Computed values

compound  case  method  remark  result
interstitial O near the interface of amorphous Al2O3 on amorphous InGaZnO4  5.3 Å into the amorphous InGaZnO4 from interface 2, bonded to 1 Ga + 1 O + 1 Zn at charge +2, bonded to 1 Ga + 2 In at charge -2  HISS  one site in one model; the same calculation in HSE06 missed its lab check  thermodynamic charge-state transition energy (+1/0) measured from the valence band top of amorphous InGaZnO$_4$ 1.86 eV
Ga vacancy with added 2 H near the interface of amorphous SiO2 on amorphous InGaZnO4 (model 2)  2.4 Å from interface 1 on the amorphous InGaZnO$_4$ side  HISS  one site in one model; a metastable level in HSE06; includes a wider rearrangement of the stack; the same calculation in HSE06 missed its lab check  thermodynamic charge-state transition energy (0/-1) measured from the valence band top of amorphous InGaZnO$_4$ 1.07 eV